gas-phase reaction LuH3 → LuH2 + H by ωB97M(2)//PBE0-D3(BJ) (remark: not checked against measurements) → bond dissociation enthalpy at 298 K 293.6 kJ/mol
gas-phase reaction TaCl4(NC4H8) → TaCl4 + NC4H8, NC4H8: pyrrolidino by ωB97M-V//PBE0-D3(BJ) (remark: not checked against measurements) → bond dissociation enthalpy at 298 K 304.1 kJ/mol, Gibbs energy of reaction at 298 K and 1 bar 246 kJ/mol, Gibbs energy of reaction at 500 K and 1 bar 205 kJ/mol, Gibbs energy of reaction at 700 K and 1 bar 165 kJ/mol
gas-phase reaction Al(acac)3 → Al(acac)2 + acac, acac: acetylacetonato by PBE0-D3(BJ) (remark: not checked against measurements) → bond dissociation enthalpy at 298 K 406.0 kJ/mol, reaction entropy at 298 K and 1 bar 212 J/(mol K)
gas-phase reaction WF6(OH2) → WF6 + H2O by PBE0-D3(BJ) (remark: this method missed its lab check; a ligand is only loosely held) → bond dissociation enthalpy at 298 K 2.6 kJ/mol, reaction entropy at 298 K and 1 bar 60 J/(mol K)
gas-phase reaction In(allyl) → In + allyl by CCSD(T)//PBE0-D3(BJ) (remark: not checked against measurements; spin-orbit coupling is treated only roughly; the program warned about an electronic state) → bond dissociation enthalpy at 298 K 185.7 kJ/mol
the gas-phase reaction RhCp(CO)(PH3) → RhCp(CO) + PH3 by ωB97M-V//PBE0-D3(BJ) (remark: not checked against measurements; a ground state's spin is unsure) → bond dissociation enthalpy at 298 K 188.9 kJ/mol, Gibbs energy of reaction at 298 K and 1 bar 143 kJ/mol, Gibbs energy of reaction at 500 K and 1 bar 110 kJ/mol, Gibbs energy of reaction at 700 K and 1 bar 79 kJ/mol
gas-phase reaction MgCp2(NH2Me) → MgCp2 + MeNH2 by r2SCAN-D4//PBE0-D3(BJ) (remark: not checked against measurements) → bond dissociation enthalpy at 298 K 47.5 kJ/mol
gas-phase reaction W(iPr)Cl5 → WCl5 + iPr by CCSD(T)//PBE0-D3(BJ) (remark: spin-orbit coupling is treated only roughly) → bond dissociation enthalpy at 298 K 89.4 kJ/mol
the gas-phase reaction FeCpI(CO)2 → FeI(CO)2 + Cp by r2SCAN-D4//PBE0-D3(BJ) (remark: not checked against measurements; a ground state's spin is unsure) → bond dissociation enthalpy at 298 K 327.1 kJ/mol
gas-phase reaction AlCl2(OEt) → AlCl2 + OEt by ωB97M(2)//PBE0-D3(BJ) (remark: not checked against measurements) → bond dissociation enthalpy at 298 K 471.3 kJ/mol
gas-phase reaction PtCl2(tmeda) → PtCl(tmeda) + Cl, tmeda: tetramethylethylenediamine by ωB97M(2)//PBE0-D3(BJ) (remark: not checked against measurements) → bond dissociation enthalpy at 298 K 401.8 kJ/mol
gas-phase reaction Ga(thd)3 → Ga(thd)2 + thd, thd: 2,2,6,6-tetramethyl-3,5-heptanedionato by PBE0-D3(BJ) (remark: not checked against measurements) → bond dissociation enthalpy at 298 K 411.4 kJ/mol, reaction entropy at 298 K and 1 bar 243 J/(mol K)